r2SCAN run on tetragonal LaNiAgGe₂ in I-4m2, no. 119 finished: 4d-projected electron count per Ag site in the occupied bands = 9.7, silver 4d band centre (filled states only, Fermi level at zero) = -5.66 eV, 4s-projected electron count per Ge site in the occupied bands = 1.4, germanium 4s band centre (filled states only, Fermi level at zero) = -8.92 eV, 4p-projected electron count per Ge site in the occupied bands = 3.0, germanium 4p band centre (filled states only, Fermi level at zero) = -3.05 eV
r2SCAN run on AgSe3 in I4/mmm finished: imaginary part of the interband dielectric function at 3 eV = 7.9, imaginary part of the interband dielectric function at 5 eV = 3.7
r2SCAN run on Cu3O4 in P21/c finished: Bader partial charge averaged over Cu sites = 1.27 e, Bader partial charge averaged over O sites = -0.95 e
r²SCAN+rVV10 run on monoclinic Rb₃UNp₂Se₆ in C2/m, no. 12 finished: abs(m_spin) on U (SOC) = 2.50 Bohr magnetons, abs(m_spin) on Np (SOC) = 3.62 Bohr magnetons, total spin magnetization with SOC = 10.63 μB per formula unit
r2SCAN run on rhombohedral Ba₂Pd₅Au₁₂ in R-3m, no. 166 finished: CIELAB lightness = 77, CIELAB a* (+ red, − green) = 0.00, color parameter b* = 2, CIELAB chroma C* = 2
HSE06 run on rhombohedral Sc₇BCl₁₂ in R3, no. 146 finished: calculated minimum direct band gap = 0.98 eV
r2SCAN run on tetragonal YNbPt₆ in P4/mmm, no. 123 finished: electronic density of states N(EF) with SO coupling = 0.17 per eV per atom, binding energy per atom relative to free atoms (SOC included) = 6.02 eV/atom
r2SCAN run on Ca2Ni6GeC in R-3m finished: volume-normalized absorption cross section of a small nanosphere in water (400–700 nm) = 25 μm²/μm³, volume-normalized absorption cross section of a small nanosphere in water (700–1350 nm) = 5.9 μm²/μm³
r2SCAN run on Cu4(NH3)(CN2)2 in P63mc finished: main component Vzz of the EFG tensor at H = 3.35 ×10²¹ V/m², asymmetry parameter of the electric field gradient at H = 0.08, absolute value of the nuclear quadrupole coupling constant of hydrogen = 0.231 MHz, position of the highest-frequency peak in the hydrogen NQR spectrum = 0.178 MHz
r²SCAN+rVV10 run on orthorhombic technetium hexafluoride finished: technetium site moment = 0.52 Bohr magnetons
r2SCAN run on Sc4SnSbN2 in P-6m2 finished: 5s-projected electron count per Sb site in the occupied bands = 1.6, antimony 5s band centre (filled states only, Fermi level at zero) = -10.15 eV, 5p-projected electron count per Sb site in the occupied bands = 3.6, antimony 5p band centre (filled states only, Fermi level at zero) = -3.74 eV, 2p-projected electron count per N site in the occupied bands = 4.2, nitrogen 2p band centre (filled states only, Fermi level at zero) = -4.38 eV
r2SCAN run on monoclinic YScW₂C₃ in Cm, no. 8 finished: G = 119 GPa, E = 293 GPa, Poisson coefficient = 0.23, crystallographic density Dx = 9.14 g/cm³, bulk modulus = 174 GPa, universal anisotropy index A^U = 0.41
r2SCAN run on Ca3Mn2N4 in C2/m finished: single-crystal elastic constant C44 = 69.3 GPa, single-crystal elastic constant C55 = 40.3 GPa, single-crystal elastic constant C66 = 65.2 GPa, single-crystal elastic constant C15 = 11.1 GPa, single-crystal elastic constant C25 = -3.4 GPa, single-crystal elastic constant C35 = -7.9 GPa
r2SCAN run on SrRh2Bi2 in P21/m finished: shortest Rh–Bi bond length = 2.69 Å, shortest Sr–Rh bond length = 3.19 Å
r²SCAN+U run on MnFeNb4O12 in P21 finished: avg. Bader vol. (Mn) = 9.6 Å³, avg. Bader vol. (Fe) = 9.5 Å³, avg. Bader vol. (Nb) = 9.3 Å³, avg. Bader vol. (O) = 12.8 Å³
r²SCAN+U run on RaCeMn2O5 in P4/mmm finished: saturation magnetization = 0.066 T, P(EF) = 80 %